Crystal; Space group; System; Functional; Remark; Result
Ni3As2O8; #2; -; r²SCAN+rVV10; -; largest local spin magnetic moment μ_spin 1.693 μ_B
RhFr2F5; #123; under biaxial strain of -3% in the (001) plane; r²SCAN-L; -; largest local spin magnetic moment μ_spin 0.000 μ_B
LiRuF6; P312; +1.2% biaxial strain in the (0001) plane; HSE06; -; "largest local spin magnetic moment μ_spin 1.893 μ_B; strain energy 0.620 meV/atom; avg. in-plane stress (+ = tension) 0.598 GPa"
FeK2GeTe4; #121; -; PBEsol+SOC; -; "largest local spin magnetic moment μ_spin 3.229 μ_B; maximum absolute m_orb over all atomic sites 0.096 μ_B"
NiMo; #123; lattice parameters set to MoIr values; r²SCAN+SOC; -; "largest local spin magnetic moment μ_spin 0.585 μ_B; maximum absolute m_orb over all atomic sites 0.042 μ_B"
CoBaF6; #166; -; HSE06; -; largest local spin magnetic moment μ_spin 3.614 μ_B
OsRbF6; #166; lattice parameters set to CsOsF6 values; LDA; -; largest local spin magnetic moment μ_spin 2.023 μ_B
Al2NiS4; #12; -; LDA; -; largest local spin magnetic moment μ_spin 1.071 μ_B
FeAlO3; #38; -; HSE06; not the ground state; largest local spin magnetic moment μ_spin 4.007 μ_B
Mg3Mn3Se4Te2; P3m1; -; r²SCAN+rVV10; not the ground state; largest local spin magnetic moment μ_spin 4.529 μ_B
Fe3Li2NaO6; #12; -; HSE06; -; largest local spin magnetic moment μ_spin 4.150 μ_B
Fe3Ti2S4; #8; -; HSE06; doubtful; largest local spin magnetic moment μ_spin 3.063 μ_B
BiRhLaO6; #149; -; HSE06; -; largest local spin magnetic moment μ_spin 0.654 μ_B
PtSnV2S8; #156; -; r2SCAN; -; largest local spin magnetic moment μ_spin 1.317 μ_B
SnNiO3; #148; under uniaxial strain of -2.25% in the [11-20] direction; B3LYP; -; "largest local spin magnetic moment μ_spin 1.725 μ_B; strain energy 4.022 meV/atom; tension-positive uniaxial stress -4.964 GPa"
VMgO3; #63; -3% axial strain along [001] at fixed cross-section; HSE06; -; "largest local spin magnetic moment μ_spin 0.778 μ_B; strain energy 10.21 meV/atom; tension-positive uniaxial stress -8.029 GPa"